First-principles data

vdW-DF-C09 gives S substituting for F in RbCl2F (Cm) (1 in 9) (remark: doubtful: it includes the strain energy of another functional's geometry) a substitution energy of 3.43 eV.
r²SCAN gives Sn at the Sb position (Sn_Sb) (site 2 of 4) in In₄AlAsSb₄ (Imm2) (site fraction 1/12) a substitution energy of 1.03 eV.
SOGGA11 predicts that Ag at the Pt position (Ag_Pt) (site 1 of 4) in Pt₂Cu (P3m1) (site fraction 1/24) (remark: doubtful: it includes the strain energy of another functional's geometry) has a substitution energy of 0.60 eV.
HSE predicts that B substituting for S in Pd3AgS4 (P42/m) (1 in 16) (remark: doubtful: it includes the strain energy of another functional's geometry) has a substitution energy of 2.51 eV.
SevenNet-0 (machine-learned potential) gives N substituting for S (site 4 of 7) in NbW3S7Te (P3m1) (1 in 21) (remark: doubtful: it includes the strain energy of another functional's geometry) a substitution energy of 2.89 eV.
BEEF-vdW predicts that substitutional Cd (Cd_Fe) in fcc iron (Fm3̄m) (site fraction 1/27) has a substitution energy of 1.22 eV.
optB86b-vdW gives Ir at the Ti position (Ir_Ti) in Cu3Au-type TiPt₃ (site fraction 1/8) (remark: doubtful: it includes the strain energy of another functional's geometry) a substitution energy of 4.15 eV.
r²SCAN+D3(BJ) predicts that Br at the Se position (Br_Se) in HfSnS₃Se (P1̄) (site fraction 1/4) has a substitution energy of -0.07 eV.
HSE gives Ag at the Ti position (Ag_Ti) in TiNb₃C₂As₂ (P3m1) (site fraction 1/4) a substitution energy of 5.58 eV.
PET-MAD-S 1.6 (machine-learned potential) predicts that Pt at the Ir position (Pt_Ir) (site 1 of 4) in Sc₂HfIr₉ (P4/mmm) (site fraction 1/18) has a substitution energy of -0.46 eV.
r²SCAN gives As at the Ge position (As_Ge) in BaNi₂Ge (P6₃/mmc) (site fraction 1/8) a substitution energy of -0.49 eV.
TM gives Si at the Ge position (Si_Ge) in wurtzite-stannite Cu₂HgGeS₄ (Pmn2₁) (site fraction 1/4) (remark: doubtful: it includes the strain energy of another functional's geometry) a substitution energy of -0.87 eV.